{"compound": "Hf8Au2SiGeC4", "space_group": "Imm2, orthorhombic", "method": "DFT (LDA)", "remark": "doubtful: it includes the strain energy of another functional's geometry", "ΔE_f [eV/atom]": -0.8}